DFT results

At the r2SCAN+rVV10 level, Cs3MoS4 [Pnma] shows a net magnetic moment μ of 0.00 μB per atom.